According to r²SCAN+rVV10, the etch step (*Ge)(*GeH)2GeBr + H2O(g) → (*Ge)(*GeH)GeBr(OH) + *GeH2 (H2O breaking the Ge-Ge chain bond) on Ge(110) surface with each topmost Ge atom bonded to one H atom (1.36 nm² slab model) (remark: its k-points omit Γ, so the gap may be too wide) has a highest occupied level of the slab relative to the vacuum level before reaction of -5.20 eV and an E_LUMO (slab, before reaction, vs. vacuum) of -3.09 eV. At the r²SCAN+rVV10 level, the reaction N-H* + N-Zr(NMe2)3* → (N)2Zr(NMe2)2* + HNMe2 (later ligand exchange; following N-H* + Zr(NMe2)4 → N-Zr(NMe2)3* + HNMe2; the grafted Zr is bonded to one NH and one NH2 of the surface) on β-phase Si3N4(0001) at coverages of 6.0 NH2 nm⁻² and 6.0 NH nm⁻² (lateral cell size 1.50 nm²) shows a highest occupied level of the slab relative to the vacuum level before the reaction of -4.29 eV, a pre-reaction slab LUMO (vs. vacuum) of -1.00 eV and an outward dipole change Δμ per cell (TS − initial surface) of 0.18 e Å. At the r²SCAN+rVV10 level, the etch step I2(g) → I (on a further Si) + I (on a further Si), with the surface's Si-Si parted, and Si-H formed (the first reaction of I2 near the Si-Si back bond of (*Si)(*SiH)2SiI) on Si(110) surface with each topmost Si atom bonded to one H atom (1.25 nm² slab model) (remark: its k-points omit Γ, so the gap may be too wide) shows a highest occupied level of the slab relative to the vacuum level before reaction of -5.46 eV and an E_LUMO (slab, before reaction, vs. vacuum) of -3.39 eV. According to r²SCAN+rVV10, the reaction O-Si(OEt)3* + O → O-Si(OEt)2(OCHMe)* + OH (hydrogen abstraction by a radical; following O-H* + Si(OEt)4 → O-Si(OEt)3* + EtOH; the grafted Si is bonded to one O of the surface) on α-cristobalite SiO2(101) with 4.9 single silanols per nm² (1.63 nm² cell) has a highest occupied level of the slab relative to the vacuum level before the reaction of -7.14 eV, a pre-reaction slab LUMO (vs. vacuum) of -1.09 eV, a highest occupied level of the slab relative to the vacuum level after the reaction and removal of any gaseous product of -4.46 eV and a slab LUMO energy relative to vacuum after the reaction step (any gaseous product removed) of -1.33 eV. According to r²SCAN+rVV10, the reaction Ge2H5* + H* → GeH2* + GeH4(g) (elimination from an adsorbed fragment; the group's GeH3 leaves with the other site's H, and its Ge atom bonds to that site) at the two atoms of one dimer (Ge-Ge2H5 and Ge-H) on otherwise H-terminated Si(001)-(2×1) (lateral cell size 2.36 nm²) (remark: its k-points omit Γ, so the gap may be too wide) has a highest occupied level of the slab relative to the vacuum level before the reaction of -5.35 eV and a pre-reaction slab LUMO (vs. vacuum) of -3.36 eV.